Calculated properties

Task: estimate the harmonic transition-state theory on RPBE//rev-vdW-DF2 result for dissociation of adsorbed SiH3N(CH3)2 into adsorbed N(CH3)2 and SiH3 on Co/Si-terminated CoSi(100) with 0.6 1,4-diisopropyl-1,4-diazabutadiene (iPr-dad) per nm² already adsorbed (1.56 nm² cell, iPr-dad: 1,4-diisopropyl-1,4-diazabutadiene) (remark: only an estimate, as no saddle converged; may be too fast, as any rise to the separated fragments isn't counted).
Answer: log10(reaction probability per collision from the gas) at 300 °C, site blocking by the layer ignored -7.1

Q: What does r²SCAN on r²SCAN+rVV10 geometries give for an In atom (in C2H6In; bonded to 2 C, and to Ge of the surface) of the adsorbed product of the step Ge-H* + InMe3 → Ge-InMe2* + CH4 on H/Ge(100)-(2×1) (1 ML, one H per dimer atom) (adsorbed at a surface density of 0.78 × 10¹⁴ per cm²) (remark: the product may have lower forms)?
A: The ground-state QTAIM charge of In is 1.00 e, the atoms-in-molecules (AIM) charge on In with the core vacancy present and its charge counted is 1.18 e and the adsorbate's uptake of Bader electrons in response to core ionisation (overstates the charge transfer) is 0.56.

Q: What does rev-vdW-DF2 on r²SCAN+rVV10 geometries give for the reaction Si-CH3 + CH3OH → Si-OCH3 + CH4 of one molecule with one Si-CH3 bond in amorphous SiC:H with a hydrogen content of 42 at.% (simulation cell Si40C44H60) (site picked for a low product: 1.89 Å bond, attacked Si coordinated by 4 C, leaving C coordinated by 3 H and 1 Si at 104°, 109°, 122° to the bond) (remark: barely checked against measurements; the glass is a bond-switching model; probably about 0.2 eV too low, to judge by coupled cluster on molecules)?
A: The ΔE‡ (relative to the separated gas molecule and glass) is 2.31 eV and the E_act with respect to the molecule's most favorable state next to the bond is 2.46 eV.

Q: What does DFT-HSE06 give for the F–Nb complex (FO–NbZr) in monoclinic ZrO2 (P21/c) (charge +1, spin 1/2, on the O site with 3 Zr at a mean 2.09 Å, about C1 symmetry, nucleus: Zr with 7 O at 2.05 to 2.31 Å, 3.5 Å from the atom with the most spin)?
A: The spin density integrated over the atom's Voronoi cell is 0.003 electrons, the s-projected spin magnetization within the atom's PAW sphere is 0.001 electrons and the d-orbital spin population in the atom's PAW sphere is 0.002 electrons.

Q: What does r²SCAN+rVV10 give for the Pt(111)/w-Al0.67Sc0.33N(0001)/Pt(111) capacitor in short circuit (8 cation planes thick, ordered alloy with zigzag chains of the rarer cation, fcc Pt strained to fit the film, abrupt single-domain model, polarized from bottom to top, with one added H atom in the layer of cation plane 4 from the bottom, one per 55 Å², neutral cell, planes counted from the interface that the polarization points away from) (remark: not checked against measurements)?
A: The mean net Bader charge on the cations of cation layer 7 is 2.23 e and the mean net Bader charge on the cations of cation layer 8 is 2.18 e.

Q: What does DFT-r2SCAN give for an extra Rh atom in amorphous Ge2As3Se5 (charge +3, mean over cells' lowest sites) (remark: this method missed its lab check; a learned potential made the glass; the guest binds to a flaw of the glass in some cells)?
A: The NN distance around Rh is 2.46 Å.

Task: estimate the r²SCAN+rVV10//rev-vdW-DF2 result for the reaction Al(CH3)2Cl* + NiCl2* → Al(CH3)2Cl2* + NiCl* on Al/Ni-terminated NiAl(110) (remark: this method puts whole depositions too far uphill).
Answer: reaction energy at infinite separation of the adsorbed species 0.32 eV

Q: What does PBEsol ΔSCF on r²SCAN geometries give for the B–Ga complex (BMg–GaMg) in rock-salt MgO (charge +2, atom: O with 1 B at 1.41 Å and 4 Mg at 2.18 to 2.24 Å, 1.4 Å from the defect) (remark: such values missed their lab check)?
A: The ΔBE(O 1s) vs. defect-free bulk is 2.53 eV.